DFT results

Task: estimate the DFT-PBEsol result for rhombohedral Mg₇S₃SeTe₃ (space group No. 160).
Answer: lowest ω_opt(Γ) (< 0 if imaginary) 21.26 1/cm